Computed values

crystal & case & theory & remark & energy required for removal at the least strongly held site found, any ligands being taken from the surface [eV] \\
\hline
tetragonal SrTiO$_3$(001) with a TiO$_2$ top layer, initially bare, after 14.9 HCl per nm² are adsorbed & removal of one surface atom as SrCl2(g), 1.21 nm² cell & HSE06//r2SCAN+rVV10 & not checked against measurements; a rebuilt layer, which a real surface needn't reach; an upper bound & 3.10 \\
5.9 HF nm⁻² on initially bare Si(111) with the (2×2) adatom–rest-atom reconstruction & removal of one surface atom as SiF4(g), 1.53 nm² cell & RPBE//r2SCAN+rVV10 & not checked against measurements; a rebuilt layer, which a real surface needn't reach; an upper bound & 5.80 \\
Ge(111), each top Ge atom capped by one H, after adsorption of 1.6 H nm⁻² & removal of one surface atom as GeH(g), 1.25 nm² cell & HSE06//r2SCAN+rVV10 & not checked against measurements; a rebuilt layer, which a real surface needn't reach; an upper bound & 5.67 \\
initially bare 4H-SiC(11-20), after adsorbing 18.6 H per nm² & removal of one surface atom as SiH4(g), 1.07 nm² cell & HSE06//r2SCAN+rVV10 & not checked against measurements; a rebuilt layer, which a real surface needn't reach; an upper bound & 3.06 \\